Task: estimate the r²SCAN+D3(BJ) result for the (110) surface of CsKAgSb (Ama2) (7.7 Å film).
Answer: surface energy 0.5 J/m2

Q: What does HSE06 give for the (100) surface of Li2ZnSiS4 (I-4) (5.5 Å film)?
A: The surface energy is 0.5 J/m2.

Q: What does PBEsol give for Ca2PtPd(110) surface (Fm-3m, cubic) (4.9 Å film)?
A: The surface energy is 0.8 J/m2.

Task: estimate the BEEF-vdW result for Sc3Ir2In3(10-10) surface (P-62m, hexagonal) (19.2 Å film) (remark: doubtful: it includes the strain energy of another functional's geometry).
Answer: surface energy 1.4 J/m2

Q: What does rSCAN give for fluorite-type uranium dinitride(111) surface (15.1 Å film) (remark: doubtful: it includes the strain energy of another functional's geometry)?
A: The surface energy is 1.1 J/m2.

Q: What does HSE06 give for inverse trirutile WV2O6(100) surface (9.3 Å film) (remark: doubtful: it includes the strain energy of another functional's geometry)?
A: The surface energy is 1.3 J/m2.

Q: What does r²SCAN give for BaCaCdPAs(100) surface (Cmc21, orthorhombic) (4.4 Å film)?
A: The surface energy is 0.8 J/m2.

Q: What does PET-OMat-S (machine-learned potential) give for the (010) surface of InAl3Sb4 (Cm) (6.6 Å film)?
A: The surface energy is 0.5 J/m2.